Calculated properties

crystal & space group & method & theoretical band-gap energy [eV] \\
\hline
K2BeVSe4 & Fddd & r²SCAN+rVV10 & 0.00 \\
Ti4IrPd & P4/mmm & r²SCAN & 0.00 \\